Simulation summary

crystal, space group, case, method, remark, result
the reaction Mo(N(CH3)2)2* → Mo(CH3NCH2)(N(CH3)2)* + H* on Si-terminated Mo3Si(110), -, -, optB88-vdW//rev-vdW-DF2, this method puts whole depositions too far uphill, reaction energy (each species adsorbed separately) 0.22 eV
loss of OH⁺ from gaseous PH(OH)⁺ to leave neutral PH, -, -, ωB97M-V//ωB97X-D3(BJ), not checked against measurements, dissociation energy at 0 K 8.64 eV
surface reaction AlH(CH3)2F* + TiF3* → Al(CH3)2F* + TiHF3* on the Al-terminated γ-TiAl(110) surface, -, -, harmonic transition-state theory on optB88-vdW//rev-vdW-DF2, the same calculation in rev-vdW-DF2 missed its lab check on barriers, "log10 of the backward rate constant in s⁻¹ (300 °C, per site at unit coverages) 9.9"
monoclinic HfO2, P21/c, "S on O's site, charge +2, on the O site with 3 Hf at 2.04 to 2.14 Å", r²SCAN, such values missed their lab check, "initial-state O 1s binding-energy shift from the perfect crystal (one atom 2.1 Å from the defect's centre) 2.74 eV; initial-state O 1s binding-energy shift from the perfect crystal (one atom 2.7 Å from the defect's centre, the lower in value of 2 sorts there) 0.35 eV; initial-state O 1s binding-energy shift from the perfect crystal (one atom 2.7 Å from the defect's centre, the higher in value of 2 sorts there) 0.69 eV; initial-state O 1s binding-energy shift from the perfect crystal (one atom 2.8 Å from the defect's centre, the lower in value of 2 sorts there) 0.47 eV; initial-state O 1s binding-energy shift from the perfect crystal (mean over 2 atoms 2.8 Å from the defect's centre, the higher in value of 2 sorts there) 0.57 eV; initial-state O 1s binding-energy shift from the perfect crystal (one atom 2.9 Å from the defect's centre) 0.49 eV"
alpha-aluminum trifluoride, -, "silicon in an interstitial position (Si_i), in the growth that favours it most, with chemical potentials relative to the elements of 0 eV for Si", r2SCAN with HSE06 band edges, a lower state may be missing; not checked against measurements, formation energy with Fermi level at valence band top (charge +1) 0.96 eV; formation energy with Fermi level at valence band top (charge 0) 7.07 eV; formation energy with Fermi level at valence band top (charge -1) 15.69 eV; formation energy with Fermi level at valence band top (charge -2) 25.24 eV
non-crystalline InGaZnO4 formed by cooling at 270 kelvin per picosecond, -, "O atom (bonded to 2 In and 2 Ga; 3.96 Å from the defect) at interstitial H (charge -1; as a hydroxyl; nearest metals Ga at 2.5 Å, Ga at 2.6 Å, Zn at 2.6 Å, In at 2.7 Å and Ga at 2.8 Å)", r²SCAN, "such values missed their lab check; a learned potential made the glass; it may ionize in a larger cell; metals trap two of the electrons, and in HSE06 such forms are almost never as stable as charge +1; includes a lasting rearrangement of the glass", quadrupole coupling C_Q of ¹⁷O 5.38 MHz; field-gradient asymmetry η 0.66
gas-phase ion-pair formation e⁻ + PhOMe → Ph⁻ + OCH3⁺ (rearranged) + e⁻, -, parent molecule: anisole, r2SCAN-D4//ωB97X-D3(BJ), not checked against measurements, thermochemical threshold energy at 0 K 10.57 eV
singly charged C2H3O3 anion in the aqueous phase, -, "singlet, protonated at alcohol O; ligand, in any protonation state: glycolate", B3LYP-D4/C-PCM with 12 explicit outer waters, -, mean number of hydrogen bonds donated to the outer waters 0.7; mean number of hydrogen bonds accepted from the outer waters 5.7
c-boron nitride, -, "nickel in an interstitial position (Ni_i), charge +2, 2 unpaired electrons, no free-carrier scattering, 1e20 defects/cm³", PBEsol (partly with r2SCAN force constants) + T-matrix and Boltzmann transport, "the same calculation in r2SCAN missed its lab check on dopants that give free carriers; the defect's scattering is probably a little low; leaves out scattering by the defect's spin or reorientation; rough, as a distortion around the defect is nearly unstable", lattice thermal conductivity at 300 K (free paths limited by boundaries to 20 nm) 50.2 W/(m K); lattice thermal conductivity at 300 K (free paths limited by boundaries to 100 nm) 102 W/(m K); lattice thermal conductivity at 300 K (free paths limited by boundaries to 1000 nm) 154 W/(m K)
vanadium disilicide, No. 180, vanadium on the silicon site, RPBE + dilute-defect thermodynamics, not checked against measurements, effective (Arrhenius) formation energy at 300 °C (stoichiometric crystal) 1.91 eV; effective (Arrhenius) formation energy at 300 °C (0.2 at.% excess Si) 4.79 eV; effective (Arrhenius) formation energy at 300 °C (0.2 at.% excess V) 0.00 eV
a 2-atom Rh cluster on Cu(100), -, "lowest form found, unreacted with the surface", r2SCAN+rVV10, this method missed its lab check, binding energy per atom against isolated adatoms (positive if bound) 0.35 eV; energy to detach one atom as an isolated adatom 0.70 eV; energy per atom relative to the bulk metal 1.34 eV; binding energy per atom against free atoms (positive if bound) 4.44 eV
amorphous SiO2 with 4.1 OH per nm², -, "reaction [C5H9O2]* + HfCp(NMe2)3 → NMe2* + [C5H9O2]Hf(C5H5)(NMe2)2 (HfCp(NMe2)3 = (cyclopentadienyl)tris(dimethylamido)hafnium) at a full inhibitor layer of pivalic acid (bound by tBuCOOH + OH* → C5H9O2* + H2O; 2.8 per nm²), less one molecule per cell,, 1.45 nm² cell, gas at 10 Pa", transition-state theory on ωB97M-V//r2SCAN+rVV10, "not checked against measurements; from a constrained structure, not a true saddle; one patch of a glass that a learned potential made; the slab has a lower form; with estimated vibrations", log10 of the rate constant of the reaction from the adsorbed state in s⁻¹ (250 °C) -4.4
non-crystalline Ga2O3, -, "O atom (bonded to 2 Ga; to 3 Ga without the defect; 2.11 Å from the defect) at an O vacancy (charge +2; the missing O was bonded to 3 Ga; nearest metals Ga at 1.9 Å, Ga at 2.0 Å, Ga at 2.1 Å, Ga at 2.7 Å and Ga at 2.9 Å)", LAK on r2SCAN geometries, such values missed their lab check; a learned potential made the glass, quadrupole coupling C_Q of ¹⁷O 4.66 MHz
gaseous CoOCl, -, name: chlorooxocobalt, binary-encounter-Bethe (BEB) theory on Hartree-Fock orbitals with an ωB97M-V threshold, not checked against measurements; its ionization threshold is unsure; Hartree-Fock's electronic state may differ from DFT's, total electron-impact ionization cross section at 12 eV 0.0719 Å²; total electron-impact ionization cross section at 15 eV 0.804 Å²; total electron-impact ionization cross section at 20 eV 2.33 Å²; total electron-impact ionization cross section at 30 eV 4.49 Å²; total electron-impact ionization cross section at 50 eV 6.45 Å²; total electron-impact ionization cross section at 70 eV 7.02 Å²
CuInP2S6-type monolayer CuInP2S6, -, uniform polarization reversal at fixed lattice, PBEsol in Quantum ESPRESSO on VASP's geometries, not checked against measurements, switching barrier 222.81 meV per 10-atom cell
pristine MgO(100), -, "Al atom (bonded to 3 Cl, and to O of the surface) of intact adsorbed AlCl3, coverage 0.71 per nm²", r2SCAN on r2SCAN+rVV10 geometries, -, "Bader charge of Al (ground state) 2.40 e; Bader charge of Al (with the core hole, counting its charge) 2.63 e; adsorbate's gain of Bader electrons with the core hole (which overstates the charge transfer) 0.21"